When ZrSi2N4 [Pm] is calculated with LDA, the calculated Eg (direct) is 2.191 eV.
When wurtzite AsIn (+2.4% isotropic strain within the (11-20) plane) is calculated with SevenNet-l3i5 (machine-learned potential), the minimum optical phonon frequency ω_min at the Γ point (imaginary modes negative) is 49.04 1/cm.
We ran r²SCAN on NaSnVO4 [Pmc21] and found that its net spin moment is 0.00 μB/atom.
When AlAs3AuIn [Cm, monoclinic] is calculated with PBE+D3(BJ), the density of electronic states g(E) within roughly 0.2 eV on either side of the Fermi level is 0.471 states/eV per atom.
We ran r²SCAN on CuCd [Pm-3m] (+1.5% biaxial strain in the (001) plane) (remark: without LO-TO splitting) and found that its highest phonon wavenumber at q = 0 (without LO–TO splitting) is 163 1/cm.
When As2GaIn2P [P3m1, trigonal] (+1% [0001] uniaxial strain) is calculated with GGA-PBEsol, the minimum optical phonon frequency ω_min at the Γ point (imaginary modes negative) is 45.83 1/cm.
When AgBa2Sb [Fm-3m, cubic] is calculated with TPSS, the average volume per atom is 36.3 Å³ per atom.
We ran GGA-PBE on Ta3Hg [Pm-3m] (remark: doubtful: the cell is unstable against strain in DFT) and found that its elastic modulus C11 is 151.5 GPa, its elastic modulus C12 is 192.0 GPa and its elastic modulus C44 is 77.49 GPa.